orthorhombic ZrAu3 (#59), (021) face by RPBE => DFT-RPBE adsorption energy E_ads of O -0.81 eV, ΔE_OH* (RPBE) -1.45 eV, difference in adsorption energy (O minus OH) calculated with the RPBE functional 0.65 eV
trigonal Pt2Bi3Te (#164), (0001) face, slab: large by RPBE => DFT-RPBE adsorption energy E_ads of O 1.53 eV